Simulation summary

Sc12Ni5Bi [Immm] by r2SCAN meta-GGA → net magnetic moment μ 0.08 μB per atom
CrWO₄ [P2₁/c] by r2SCAN+U → net magnetic moment μ 0.67 μB per atom
CeMg₃ [Fm-3m] by r2SCAN meta-GGA → net magnetic moment μ 0.00 μB per atom
La2FeRhSi2 [P-4m2] by r2SCAN meta-GGA → net magnetic moment μ 0.00 μB per atom